Computed values

Crystal & System & Method & Remark & Result \\
\hline
two-atom system of uncharged Sr and Ba in free space & most stable electronic state found, E = 0 for the dissociated atoms & scalar-relativistic MP2 & not checked against measurements & interatomic potential energy U(r) at r = 3.25 Å 1.417 eV; interatomic potential energy U(r) at r = 3.5 Å 0.796 eV \\
gaseous Ru(PhEt)(cod) & name: (1,5-cyclooctadiene)(ethylbenzene)ruthenium & B2GP-PLYP-D3(BJ)//ωB97X-D3(BJ) & not checked against measurements; the ion is at best metastable & VDE of the anion 0.17 eV \\
reaction Ti(N(CH3)2)2Cp(NH)* → Ti(HN(CH3)2)(N(CH3)2)CpN* on N/Ti-terminated TiN(100) & - & harmonic transition-state theory on optB88-vdW//rev-vdW-DF2 & the same calculation in rev-vdW-DF2 missed its lab check on barriers; a much lower path may exist & lg(k_fwd/s⁻¹) at 200 °C -6.1; lg(k_fwd/s⁻¹) at 300 °C -2.3; lg(k_fwd/s⁻¹) at 400 °C 0.4; base-10 logarithm of the reverse reaction rate constant in s⁻¹ at 300 °C 6.6 \\
clean Si(100)-p(2×2) with buckled dimers & Cl atom (bonded to Al, and to Si of the surface; one of 2 alike) of intact adsorbed AlCl3, adsorbate coverage of 0.85 per nm² & PBEsol ΔSCF on r2SCAN+rVV10 geometries & its lab check passed, but had no case like this & Cl 2p3/2 binding energy (referenced to the vacuum level of the adsorbate-free surface, calibrated to one measured line) 204.76 eV \\
the reaction Al(CH3)2Cl2* → Al(CH3)2Cl* + Cl* on Al/Co-terminated CoAl(110) & - & harmonic transition-state theory on rev-vdW-DF2 & this method missed its lab check on barriers & log₁₀(k_−1/s⁻¹), reverse step, per site with θ = 1 for each reacting adsorbate, T = 300 °C 11.7 \\
La-doped wurtzite Al0.67Sc0.33N with La on 8.33% of cation sites & (0001) thin film under -1% biaxial strain, one quasirandom Al28Sc16La4N48 supercell, monodomain state & DFT (r2SCAN) & not checked against measurements & elastic constant C11 260 GPa; elastic constant C12 141 GPa; elastic constant C13 119 GPa; elastic constant C33 228 GPa; elastic constant C44 75 GPa \\
gas-phase reaction CoF2 → CoF + F & - & a collision-limit estimate on CCSD(T)//PBE0-D3(BJ) with Lindemann falloff & not checked against measurements; the program warned about an electronic state; a large T1 diagnostic & upper bound on the rate constant as log10(k/s⁻¹), 300 °C, 100 Pa N2 -37.0 \\
tetragonal polymorph of Hf0.5Zr0.5O2 (P42/nmc) with 12.5% of its cation sites taken by In and 12.5% by Nb & 0 GPa, Hf12Zr12In4Nb4O64 quasirandom supercell, single configuration & DFT (LDA) & the same calculation in r2SCAN+rVV10 missed its lab check; the cell is held, and may deform if free; linear only in small fields; functionals disagree widely & tr(ε^S)/3 (static, relative) 76.7; smallest principal component of the clamped static dielectric tensor 18.9; intermediate principal value of the clamped static dielectric tensor 64.4; maximum principal static dielectric constant, strain-clamped 146.8 \\